Computed values

Task: estimate the GGA-PBE result for Al2As2GaSb in Immm (P = 2 GPa).
Answer: average DOS within approximately ±0.2 eV of the Fermi level 0.386 states/eV per atom